- triclinic NaPO3 (P-1): r2SCAN self-trapped hole level depth 2.92 eV, self-trapping energy EST of a hole 1.298 eV